Relaxed structures from a DFT study of interstitial C near the interface of SiO2 on the polar faces of 4H-SiC (model 3)

They can include metastable forms and reference structures, such as a clean host or a free molecule. Learned potentials proposed many of the starting structures, and made any amorphous part.

A periodic cell (C92H8O62Si119, charge +2), relaxed in r2SCAN:
281
Lattice="11.0972 0 0 -0.4268 11.089 0 -0.2774 0.1456 26.3739" pbc="T T T"
C 8.035 0.804 0.643
C 7.139 3.774 0.646
C 4.127 4.511 0.576
C 3.277 7.501 0.558
C 5.511 9.666 0.643
C 0.041 0.068 0.722
C 5.033 1.542 0.67
C 1.96 2.2 0.721
C 10.13 3.026 0.701
C 1.155 5.236 0.712
C 6.314 6.724 0.727
C 9.292 5.979 0.76
C 0.333 8.19 0.754
C 8.509 8.997 0.792
C 2.419 10.432 0.811
Si 9.773 1.276 1.238
Si 3.719 2.767 1.191
Si 2.869 5.756 1.215
Si 5.016 7.963 1.249
Si 4.194 10.901 1.244
Si 6.743 2.041 1.273
Si 0.726 3.512 1.295
Si 8.847 4.254 1.285
Si 5.857 4.991 1.255
Si -0.111 6.471 1.313
Si 8.029 7.219 1.307
Si 2.031 8.678 1.322
Si 7.175 10.201 1.332
Si 10.228 9.462 1.368
Si 1.625 0.56 1.587
C 3.726 2.772 3.137
C 9.731 1.29 3.178
C 6.729 2.034 3.175
C 0.745 3.512 3.201
C 8.856 4.248 3.193
C 5.87 4.986 3.154
C 2.887 5.748 3.155
C -0.109 6.471 3.208
C 8.017 7.228 3.206
C 5.017 7.967 3.156
C 2.039 8.693 3.22
C 7.168 10.18 3.215
C 4.172 10.905 3.174
C 10.176 9.438 3.258
C 1.615 0.561 3.385
Si 4.618 6.239 3.739
Si 6.304 0.311 3.819
Si 8.441 2.52 3.808
Si 5.441 3.266 3.782
Si 2.456 4 3.77
Si 10.563 4.748 3.823
Si 7.581 5.486 3.806
Si 1.586 6.98 3.781
Si 9.723 7.71 3.847
Si 6.732 8.452 3.811
Si 3.745 9.186 3.817
Si 8.882 10.666 3.842
Si 3.345 1.059 3.854
Si 0.309 1.806 3.875
Si 0.762 9.908 3.908
C 4.644 6.25 5.647
C 6.304 0.304 5.725
C 8.438 2.519 5.721
C 5.444 3.265 5.701
C 2.465 4.024 5.713
C 10.569 4.75 5.734
C 7.577 5.482 5.721
C 1.574 7.003 5.689
C 6.735 8.446 5.717
C 3.741 9.186 5.731
C 8.876 10.657 5.745
C 3.328 1.061 5.755
C 0.323 1.806 5.768
C 9.721 7.701 5.756
C 0.756 9.925 5.793
Si 2.908 5.794 6.021
Si 6.728 2.027 6.333
Si 3.752 2.782 6.344
Si 8.86 4.247 6.339
Si 5.87 4.982 6.321
Si 8.007 7.208 6.349
Si 5.038 7.972 6.327
Si 7.167 10.164 6.349
Si 1.607 0.571 6.384
Si 9.713 1.291 6.364
Si 0.744 3.528 6.361
Si -0.106 6.465 6.363
Si 2.036 8.71 6.367
Si 10.143 9.423 6.395
Si 4.176 10.908 6.36
C 3.014 6.212 7.859
C 9.707 1.262 8.248
C 6.721 2.017 8.228
C 3.732 2.712 8.244
C 8.866 4.247 8.233
C 5.841 4.983 8.234
C 8.005 7.202 8.244
C 5.064 7.974 8.238
C 7.173 10.148 8.246
C 1.591 0.562 8.289
C 0.715 3.463 8.268
C -0.086 6.464 8.28
C 2.009 8.731 8.277
C 10.146 9.409 8.296
C 4.165 10.879 8.254
C 2.741 5.24 8.621
Si 7.165 3.744 8.841
Si 8.009 0.779 8.868
Si 5.022 1.494 8.879
Si 2.023 2.261 8.939
Si 10.101 2.964 8.884
Si 9.273 5.983 8.888
Si 6.311 6.712 8.886
Si 8.444 8.915 8.925
Si 5.482 9.691 8.889
Si 2.446 10.448 8.922
Si 10.554 11.137 8.936
Si 4.302 4.275 9.02
Si 3.38 7.715 8.958
Si 0.321 8.197 8.965
Si 0.926 5.118 9.053
C 7.997 0.765 10.74
C 7.158 3.751 10.704
C 10.977 0.06 10.847
C 4.991 1.525 10.762
C 2.039 2.287 10.844
C 10.136 2.981 10.763
C 9.308 5.981 10.776
C 6.312 6.709 10.759
C 3.297 7.435 10.812
C 8.451 8.902 10.839
C 5.441 9.647 10.771
C 2.449 10.408 10.813
C 4.168 4.461 10.851
C 1.131 5.226 10.886
C 0.33 8.203 10.88
Si 6.72 2.014 11.304
Si 8.874 4.241 11.332
Si 5.901 4.986 11.359
Si 5.031 7.919 11.415
Si 7.153 10.135 11.407
Si 4.168 10.884 11.411
Si 1.595 0.552 11.464
Si 9.657 1.281 11.451
Si 3.756 2.745 11.524
Si 0.717 3.48 11.467
Si 2.864 5.696 11.497
Si -0.118 6.491 11.522
Si 8.019 7.162 11.461
Si 2.035 8.705 11.515
Si 10.14 9.437 11.538
C 6.71 1.998 13.109
C 8.898 4.253 13.147
C 5.858 4.989 13.161
C 1.599 0.587 13.339
C 0.697 3.509 13.326
C 5.018 7.881 13.275
C 7.133 10.107 13.274
C 4.184 10.882 13.284
C 9.606 1.295 13.371
C 2.859 5.678 13.435
C -0.075 6.489 13.424
C 8.022 7.111 13.383
C 2.076 8.723 13.433
C 3.788 2.774 13.477
C 10.147 9.46 13.495
Si 6.318 0.331 13.793
Si 3.354 1.015 13.947
Si 0.229 1.786 13.881
Si 8.279 2.651 13.884
Si 5.649 3.297 13.925
Si 10.498 4.754 13.923
Si 7.538 5.265 13.92
Si 4.626 6.141 13.892
Si 6.731 8.352 13.871
Si 3.848 9.164 13.984
Si 8.768 10.658 14.025
Si 2.38 3.909 14.071
Si 1.648 7.002 14.06
Si 9.703 7.69 14.055
Si 0.799 9.993 14.093
C 7.165 3.722 15.136
O 6.439 0.554 15.402
O 0.082 1.866 15.487
O 10.168 4.8 15.536
O 4.828 5.934 15.494
H 9.681 7.665 15.536
O 6.682 8.242 15.489
O 3.42 0.833 15.56
O 4.217 9.15 15.605
O 8.443 10.668 15.649
O 2.045 3.636 15.692
O 1.809 7.213 15.68
O 1.01 10.242 15.729
H 7.174 3.711 16.221
Si 5.529 8.743 16.522
Si 7.097 11.102 16.48
Si 2.398 0.16 16.625
Si 1.01 2.648 16.557
Si 10.489 4.882 17.126
Si 4.687 6.035 17.102
Si 1.858 6.759 17.244
O 6.284 9.948 17.296
O 1.706 1.444 17.357
O 7.903 1.209 17.468
O 0.009 3.442 17.541
O 3.15 5.844 17.502
O 0.553 5.906 17.45
O 5.172 7.531 17.522
O 5.506 4.858 17.808
O 2.73 10.518 17.825
O 9.301 5.487 18.039
O 1.828 7.851 18.427
Si 7.601 1.67 18.971
O 7.038 3.182 19.011
Si 5.723 4.097 19.222
O 10.503 7.647 19.419
Si 2.583 10.526 19.445
Si 9.618 6.271 19.459
O 4.466 3.166 19.632
O 6.535 0.676 19.693
Si 0.9 8.223 19.722
O 9.002 1.617 19.778
O 1.151 9.832 19.837
O 3.833 9.61 19.93
O 8.173 6.676 20.027
O 3.068 0.935 20.07
O 10.429 5.171 20.349
O 5.977 5.214 20.358
O 5.875 7.868 20.508
Si 3.853 2.173 20.77
Si 6.765 6.554 20.799
Si 4.779 8.93 21.05
O 1.349 7.623 21.168
Si 6.286 0.593 21.308
Si 9.057 1.7 21.385
O 5.036 1.541 21.681
O 2.927 3.041 21.764
O 9.396 3.201 21.833
Si 10.356 4.495 21.816
O 5.585 10.153 21.766
O 10.146 0.678 21.989
O 7.617 1.222 21.987
O 2.786 5.693 22.084
O 3.814 8.12 22.055
Si 2.463 7.27 22.286
O 0.689 4.127 22.445
O 7.101 6.4 22.381
Si 2.29 4.248 22.615
O 9.655 5.581 22.765
O 8.742 9.651 23.235
Si 8.268 6.014 23.418
Si 9.512 11.067 23.418
O 2.009 7.594 23.852
O -0.116 11.016 24.092
O 2.703 4.199 24.204
O 8.679 7.292 24.305
Si 8.066 8.754 24.397
O 9.053 0.84 24.457
O 7.788 4.931 24.494
O 6.458 8.629 24.507
O 7.158 2.443 24.636
O 5.288 4.142 24.586
O 5.968 11.121 24.638
O 4.094 6.422 24.74
O 3.96 9.13 24.665
Si 3.174 7.744 25.013
Si 3.924 4.837 25.072
Si 7.607 1.004 25.154
Si 6.771 3.89 25.16
Si 5.39 9.692 25.152
Si 0.827 0.408 25.529
O 1.361 1.985 25.68
O 8.546 9.455 25.772
O 1.756 10.573 25.764
H 4.766 1.669 25.944
H 9.883 3.196 25.975
H 0.83 5.37 25.985
H 9.035 6.138 26.044
H 6.063 6.87 26.005
H 0.05 8.351 26.029

A periodic cell (C92H8O62Si119, net moment 2 μB), relaxed in r2SCAN:
281
Lattice="11.0972 0 0 -0.4268 11.089 0 -0.2774 0.1456 26.3739" pbc="T T T"
C 3.317 7.445 0.513
C 4.146 4.478 0.58
C 0.05 0.052 0.717
C 8.046 0.778 0.661
C 5.045 1.512 0.685
C 1.971 2.184 0.727
C 10.143 3.006 0.721
C 7.151 3.749 0.665
C 1.171 5.213 0.728
C 6.34 6.691 0.737
C 0.344 8.162 0.735
C 5.521 9.633 0.652
C 9.316 5.956 0.78
C 8.518 8.974 0.796
C 2.43 10.401 0.799
Si 3.731 2.738 1.217
Si 2.891 5.718 1.233
Si 9.784 1.257 1.267
Si 6.751 2.015 1.3
Si 0.739 3.494 1.327
Si 8.863 4.235 1.312
Si 5.869 4.967 1.288
Si -0.087 6.453 1.348
Si 8.05 7.194 1.329
Si 5.038 7.92 1.265
Si 2.074 8.617 1.257
Si 4.199 10.872 1.262
Si 10.237 9.44 1.36
Si 7.183 10.174 1.355
Si 1.639 0.543 1.588
C 2.914 5.698 3.148
C 2.125 8.584 3.103
C 9.734 1.275 3.199
C 6.734 2.011 3.19
C 3.73 2.737 3.154
C 0.756 3.495 3.219
C 8.867 4.234 3.208
C 5.878 4.964 3.18
C -0.079 6.463 3.238
C 8.043 7.213 3.219
C 5.044 7.915 3.166
C 10.188 9.426 3.242
C 7.171 10.156 3.227
C 4.172 10.872 3.185
C 1.612 0.527 3.383
Si 0.856 9.795 3.716
Si 6.298 0.29 3.839
Si 8.441 2.51 3.832
Si 5.441 3.243 3.809
Si 2.472 3.981 3.813
Si 7.591 5.474 3.827
Si 4.605 6.197 3.812
Si 1.648 6.913 3.827
Si 6.745 8.422 3.833
Si 3.774 9.135 3.815
Si 3.332 1.023 3.881
Si 0.313 1.791 3.905
Si 10.575 4.743 3.852
Si 9.752 7.713 3.874
Si 8.884 10.654 3.867
C 1.138 9.502 5.438
C 6.243 0.308 5.735
C 8.411 2.539 5.733
C 5.434 3.254 5.714
C 2.47 3.971 5.725
C 10.557 4.801 5.748
C 7.583 5.488 5.729
C 4.608 6.199 5.717
C 1.664 6.845 5.736
C 6.75 8.424 5.734
C 3.841 9.128 5.727
C 3.281 1.035 5.782
C 0.261 1.922 5.784
C 9.733 7.752 5.779
C 8.738 10.704 5.76
C 0.316 10.35 6.114
Si 6.706 2.026 6.349
Si 5.877 4.977 6.346
Si 9.676 1.323 6.383
Si 3.741 2.762 6.372
Si 0.738 3.596 6.387
Si 8.861 4.264 6.356
Si 2.923 5.662 6.37
Si -0.079 6.508 6.383
Si 8.022 7.207 6.37
Si 5.072 7.907 6.365
Si 2.225 8.488 6.389
Si 7.079 10.168 6.371
Si 4.133 10.878 6.378
Si 1.546 0.792 6.511
Si 9.914 9.48 6.516
C 6.708 2.026 8.236
C 8.866 4.262 8.242
C 5.862 4.989 8.237
C 9.7 1.297 8.264
C 3.728 2.784 8.261
C 0.755 3.547 8.286
C 2.886 5.726 8.269
C -0.093 6.497 8.277
C 8.005 7.211 8.261
C 5.01 7.933 8.261
C 2.026 8.685 8.267
C 7.126 10.148 8.268
C 4.143 10.896 8.262
C 1.594 0.626 8.378
C 10.078 9.432 8.381
Si 7.151 3.759 8.842
Si 7.991 0.79 8.872
Si 4.991 1.542 8.878
Si 10.139 3.022 8.884
Si 4.155 4.497 8.899
Si 1.176 5.264 8.923
Si 9.294 5.993 8.888
Si 6.303 6.713 8.879
Si 3.303 7.444 8.927
Si 0.309 8.215 8.938
Si 5.422 9.663 8.893
Si 2.439 10.424 8.909
Si 10.965 0.084 8.963
Si 2.039 2.334 8.971
Si 8.395 8.918 8.972
C 7.988 0.779 10.748
C 7.151 3.764 10.708
C 4.979 1.545 10.765
C 10.138 3.008 10.767
C 4.138 4.502 10.794
C 1.165 5.262 10.825
C 9.306 5.998 10.777
C 6.305 6.723 10.759
C 3.285 7.447 10.837
C 5.422 9.66 10.78
C 2.435 10.419 10.811
C 10.963 0.085 10.868
C 2.036 2.321 10.867
C 0.322 8.229 10.868
C 8.423 8.913 10.873
Si 6.707 2.033 11.297
Si 8.868 4.261 11.323
Si 5.865 4.995 11.323
Si 9.649 1.31 11.446
Si 0.725 3.54 11.436
Si 5.01 7.93 11.403
Si 7.13 10.152 11.411
Si 4.151 10.902 11.4
Si 1.591 0.579 11.454
Si 3.754 2.797 11.491
Si 2.862 5.716 11.486
Si -0.099 6.498 11.474
Si 8.007 7.166 11.461
Si 2.033 8.713 11.499
Si 10.13 9.452 11.531
C 6.701 2.014 13.108
C 8.891 4.272 13.146
C 5.845 5.002 13.14
C 1.593 0.607 13.337
C 0.693 3.539 13.314
C 5.013 7.897 13.278
C 7.119 10.129 13.284
C 4.172 10.9 13.285
C 9.597 1.318 13.372
C 2.854 5.693 13.448
C -0.077 6.506 13.397
C 8.013 7.124 13.388
C 2.066 8.739 13.437
C 3.782 2.8 13.469
C 10.138 9.477 13.496
Si 6.304 0.352 13.788
Si 3.346 1.042 13.933
Si 0.225 1.813 13.86
Si 8.269 2.671 13.877
Si 5.636 3.317 13.911
Si 10.498 4.778 13.902
Si 7.523 5.281 13.902
Si 4.621 6.155 13.878
Si 6.724 8.369 13.864
Si 1.638 7.013 14.045
Si 9.702 7.701 14.036
Si 3.838 9.178 13.975
Si 8.76 10.679 14.016
Si 2.376 3.932 14.06
Si 0.792 10.01 14.081
C 7.152 3.744 15.128
O 6.419 0.572 15.405
O 0.083 1.877 15.474
O 10.192 4.839 15.532
O 4.844 5.954 15.49
H 9.692 7.667 15.519
O 6.683 8.267 15.491
O 3.411 0.86 15.556
O 4.205 9.161 15.609
O 2.04 3.651 15.695
O 1.768 7.21 15.682
O 1.001 10.257 15.728
O 8.436 10.692 15.651
H 7.16 3.737 16.213
Si 1.006 2.658 16.541
Si 5.524 8.761 16.512
Si 7.085 11.118 16.466
Si 2.389 0.178 16.608
Si 10.5 4.891 17.116
Si 4.697 6.055 17.087
Si 1.856 6.761 17.235
O 6.275 9.967 17.297
O 1.696 1.455 17.357
O 7.889 1.222 17.468
O -0.006 3.44 17.531
O 0.574 5.887 17.508
O 3.162 5.865 17.498
O 5.181 7.548 17.524
O 5.508 4.877 17.815
O 2.721 10.532 17.815
O 9.31 5.495 18.038
O 1.831 7.861 18.418
Si 7.595 1.678 18.967
O 7.038 3.192 19.027
Si 5.723 4.113 19.221
O 10.512 7.65 19.432
Si 2.591 10.527 19.428
Si 9.633 6.269 19.456
O 4.468 3.179 19.639
O 6.526 0.688 19.694
Si 0.915 8.219 19.72
O 8.996 1.608 19.777
O 1.167 9.829 19.847
O 3.846 9.611 19.911
O 8.188 6.673 20.033
O 3.082 0.931 20.064
O 5.979 5.227 20.361
O 10.434 5.169 20.357
O 5.905 7.885 20.497
Si 3.854 2.175 20.767
Si 6.779 6.561 20.799
Si 4.791 8.932 21.032
O 1.37 7.608 21.161
Si 6.284 0.601 21.309
Si 9.061 1.683 21.384
O 5.037 1.55 21.685
O 2.909 3.023 21.756
O 9.423 3.179 21.828
Si 10.36 4.488 21.82
O 5.581 10.16 21.758
O 10.139 0.648 21.982
O 7.616 1.225 21.986
O 3.835 8.101 22.024
O 2.81 5.67 22.056
Si 2.49 7.246 22.272
O 7.104 6.407 22.382
O 0.695 4.141 22.454
Si 2.3 4.239 22.618
O 9.636 5.556 22.77
O 8.768 9.621 23.234
Si 8.256 6.001 23.431
Si 9.523 11.045 23.422
O 2.053 7.551 23.838
O -0.102 11.024 24.084
O 2.718 4.184 24.197
O 8.688 7.275 24.31
Si 8.075 8.737 24.401
O 9.055 0.807 24.453
O 7.758 4.923 24.497
O 6.468 8.617 24.491
O 5.291 4.06 24.594
O 7.205 2.426 24.651
O 4.148 6.368 24.699
O 3.986 9.092 24.65
O 5.976 11.105 24.652
Si 3.229 7.687 25.001
Si 3.948 4.795 25.083
Si 7.62 0.979 25.181
Si 6.777 3.858 25.188
Si 5.402 9.67 25.168
Si 0.834 0.41 25.533
O 1.359 1.99 25.677
O 1.772 10.587 25.747
O 8.539 9.445 25.77
H 4.777 1.642 25.96
H 9.897 3.174 25.997
H 0.831 5.352 26.003
H 6.093 6.827 26.016
H 0.021 8.3 26.011
H 9.072 6.115 26.065

A periodic cell (C92H8O62Si119, charge -1, net moment 1 μB), relaxed in r2SCAN:
281
Lattice="11.0972 0 0 -0.4268 11.089 0 -0.2774 0.1456 26.3739" pbc="T T T"
C 4.144 4.475 0.588
C 1.193 5.174 0.645
C 3.28 7.467 0.578
C 0.044 0.042 0.725
C 8.04 0.774 0.667
C 5.042 1.507 0.691
C 1.975 2.16 0.736
C 10.14 2.998 0.716
C 7.149 3.751 0.666
C 9.303 5.949 0.738
C 6.311 6.694 0.73
C 0.345 8.163 0.726
C 5.518 9.63 0.669
C 8.516 8.971 0.801
C 2.423 10.391 0.828
Si 3.729 2.732 1.225
Si 2.877 5.713 1.241
Si -0.065 6.415 1.25
Si 9.781 1.252 1.273
Si 6.749 2.015 1.306
Si 0.745 3.478 1.31
Si 8.865 4.237 1.312
Si 5.864 4.97 1.297
Si 8.032 7.184 1.308
Si 5.017 7.926 1.297
Si 4.195 10.868 1.278
Si 2.026 8.638 1.359
Si 10.243 9.429 1.381
Si 7.184 10.168 1.376
Si 1.63 0.522 1.611
C -0.037 6.404 3.09
C 9.732 1.263 3.192
C 6.736 2.016 3.193
C 3.735 2.742 3.154
C 0.766 3.472 3.202
C 8.87 4.237 3.206
C 5.874 4.971 3.185
C 2.905 5.704 3.151
C 8.004 7.2 3.179
C 5.009 7.933 3.187
C 2.034 8.646 3.247
C 10.186 9.407 3.244
C 7.166 10.156 3.245
C 4.17 10.874 3.192
C 1.616 0.518 3.401
Si 6.301 0.294 3.846
Si 8.451 2.514 3.829
Si 5.446 3.252 3.81
Si 2.47 3.982 3.808
Si 10.597 4.737 3.821
Si 7.597 5.489 3.826
Si 4.594 6.206 3.815
Si 1.609 6.908 3.825
Si 9.741 7.636 3.783
Si 3.341 1.032 3.875
Si 0.314 1.774 3.891
Si 6.734 8.427 3.862
Si 3.73 9.153 3.851
Si 0.745 9.854 3.935
Si 8.882 10.624 3.892
C 10.059 7.197 5.477
C 6.263 0.328 5.739
C 8.415 2.589 5.731
C 5.442 3.271 5.715
C 2.48 3.979 5.722
C 10.632 4.626 5.736
C 7.583 5.545 5.731
C 4.604 6.213 5.72
C 1.699 6.902 5.741
C 9.164 8.26 5.706
C 6.536 8.498 5.746
C 3.31 1.041 5.767
C 0.324 1.755 5.779
C 3.657 9.188 5.751
C 0.689 9.88 5.819
C 8.789 10.823 5.773
Si 6.718 2.047 6.342
Si 8.879 4.303 6.339
Si 5.883 5 6.34
Si 1.594 0.526 6.397
Si 9.684 1.381 6.386
Si 3.748 2.765 6.361
Si 0.791 3.45 6.377
Si 2.937 5.69 6.364
Si 0.086 6.274 6.418
Si 7.818 7.32 6.392
Si 4.913 7.957 6.372
Si 1.98 8.65 6.396
Si 7.112 10.188 6.363
Si 4.144 10.896 6.375
Si 10.023 9.611 6.463
C 6.717 2.031 8.233
C 8.873 4.268 8.233
C 5.861 4.992 8.237
C 1.599 0.554 8.302
C 9.71 1.312 8.273
C 3.734 2.771 8.252
C 0.77 3.506 8.28
C 2.887 5.716 8.27
C -0.076 6.463 8.294
C 7.983 7.217 8.272
C 4.979 7.937 8.271
C 2.017 8.672 8.296
C 10.132 9.459 8.342
C 7.139 10.157 8.262
C 4.149 10.895 8.266
Si 7.158 3.766 8.831
Si 8.003 0.797 8.863
Si 5.002 1.538 8.87
Si 2.043 2.279 8.921
Si 10.146 3.024 8.88
Si 4.156 4.487 8.889
Si 1.19 5.229 8.931
Si 9.289 5.996 8.862
Si 6.286 6.718 8.88
Si 3.287 7.437 8.926
Si 0.314 8.206 8.932
Si 8.425 8.932 8.919
Si 5.43 9.662 8.884
Si 2.445 10.4 8.914
Si 10.982 0.086 8.953
C 7.996 0.781 10.743
C 7.158 3.765 10.703
C 4.989 1.54 10.761
C 2.042 2.292 10.838
C 10.144 3.01 10.766
C 4.142 4.492 10.79
C 1.175 5.242 10.83
C 9.309 5.998 10.764
C 6.3 6.723 10.761
C 3.283 7.436 10.844
C 8.441 8.918 10.844
C 5.431 9.656 10.777
C 2.445 10.409 10.818
C 10.976 0.085 10.864
C 0.323 8.218 10.867
Si 6.716 2.032 11.287
Si 8.874 4.263 11.313
Si 5.868 4.992 11.315
Si 9.658 1.309 11.436
Si 0.736 3.52 11.423
Si 8.013 7.171 11.436
Si 5.009 7.927 11.398
Si 7.143 10.149 11.393
Si 4.161 10.897 11.395
Si 1.601 0.566 11.451
Si 3.757 2.784 11.472
Si 2.867 5.705 11.484
Si -0.095 6.487 11.463
Si 2.035 8.702 11.496
Si 10.137 9.449 11.517
C 6.709 2.011 13.102
C 8.898 4.27 13.14
C 5.85 4.998 13.135
C 1.601 0.599 13.337
C 0.704 3.526 13.308
C 5.018 7.894 13.277
C 7.13 10.124 13.273
C 4.182 10.894 13.284
C 9.604 1.314 13.367
C -0.07 6.498 13.392
C 8.019 7.124 13.372
C 2.071 8.732 13.44
C 3.787 2.792 13.461
C 2.86 5.686 13.451
C 10.146 9.473 13.49
Si 6.314 0.347 13.779
Si 3.355 1.035 13.928
Si 0.233 1.804 13.854
Si 8.277 2.669 13.868
Si 5.642 3.313 13.901
Si 10.507 4.771 13.892
Si 7.53 5.28 13.89
Si 4.627 6.152 13.871
Si 6.732 8.366 13.852
Si 1.642 7.005 14.043
Si 9.707 7.695 14.023
Si 3.844 9.173 13.972
Si 8.769 10.674 14.006
Si 2.383 3.924 14.054
Si 0.797 10.003 14.077
C 7.159 3.742 15.12
O 6.433 0.567 15.399
O 0.089 1.867 15.47
O 10.21 4.833 15.528
O 4.851 5.955 15.486
H 9.694 7.659 15.507
O 6.694 8.267 15.481
O 3.418 0.855 15.555
O 4.212 9.155 15.61
O 8.447 10.687 15.645
O 2.046 3.644 15.694
O 1.765 7.199 15.686
O 1.007 10.25 15.728
H 7.169 3.735 16.206
Si 1.011 2.65 16.534
Si 5.537 8.757 16.503
Si 7.098 11.113 16.459
Si 2.395 0.173 16.603
Si 10.511 4.884 17.111
Si 4.709 6.055 17.081
Si 1.862 6.755 17.237
O 6.287 9.963 17.292
O 1.702 1.45 17.355
O 7.903 1.21 17.471
O -0.004 3.429 17.528
O 0.589 5.869 17.521
O 3.176 5.87 17.502
O 5.202 7.544 17.521
O 5.516 4.869 17.802
O 2.727 10.53 17.815
O 9.318 5.495 18.03
O 1.831 7.854 18.423
Si 7.606 1.672 18.968
O 7.049 3.187 19.019
Si 5.73 4.105 19.207
O 10.512 7.646 19.435
Si 2.591 10.525 19.428
Si 9.633 6.263 19.452
O 4.476 3.166 19.619
O 6.531 0.687 19.694
Si 0.917 8.216 19.726
O 9.002 1.605 19.786
O 1.165 9.828 19.843
O 3.845 9.61 19.917
O 8.184 6.666 20.023
O 3.078 0.932 20.063
O 5.976 5.22 20.347
O 10.436 5.161 20.348
O 5.896 7.875 20.512
Si 3.855 2.178 20.757
Si 6.776 6.55 20.798
Si 4.787 8.932 21.044
O 1.367 7.618 21.172
Si 6.285 0.604 21.309
Si 9.063 1.685 21.396
O 5.033 1.55 21.678
O 2.918 3.048 21.734
O 9.426 3.184 21.831
Si 10.367 4.492 21.819
O 5.585 10.162 21.754
O 10.134 0.648 22
O 7.61 1.238 21.985
O 3.824 8.12 22.042
O 2.801 5.692 22.084
Si 2.477 7.269 22.303
O 0.703 4.141 22.449
O 7.104 6.377 22.375
Si 2.307 4.248 22.624
O 9.65 5.577 22.752
O 8.741 9.629 23.241
Si 8.262 5.99 23.428
Si 9.508 11.045 23.445
O 2.019 7.592 23.855
O -0.116 11.006 24.103
O 2.734 4.166 24.194
O 8.667 7.275 24.297
Si 8.053 8.737 24.41
O 9.034 0.828 24.451
O 7.799 4.876 24.47
O 6.446 8.604 24.493
O 5.307 4.141 24.585
O 7.139 2.409 24.658
O 4.074 6.393 24.736
O 3.965 9.099 24.678
O 5.971 11.086 24.657
Si 3.939 4.81 25.103
Si 3.173 7.721 25.055
Si 7.6 0.975 25.195
Si 6.776 3.862 25.192
Si 5.391 9.66 25.192
Si 0.834 0.382 25.555
O 1.384 1.952 25.682
O 8.52 9.45 25.77
O 1.759 10.537 25.773
H 0.932 5.243 25.922
H 4.774 1.634 25.966
H 9.888 3.17 25.991
H 9.016 6.08 26.025
H 6.027 6.835 26.009
H 0.087 8.373 26.004
